DFT results

1. amorphous InGaZnO4 of low density (5.24 g/cm³), O atom (bonded to 2 In and 2 Zn; 3.53 Å from the defect) at an O vacancy (charge 0; the missing O was bonded to 2 In, 1 Ga and 1 Zn; nearest metals Ga at 1.6 Å, Zn at 1.7 Å, In at 2.5 Å, In at 3.2 Å and Ga at 3.8 Å): r2SCAN (remark: not checked against measurements; a learned potential made the glass; with the core hole its sign may differ) initial-state chemical shift of the O 1s binding energy from its mean in the defect-free film -0.11 eV, O 1s binding energy shift without final-state effects, relative to the same atom in the absence of the defect 0.00 eV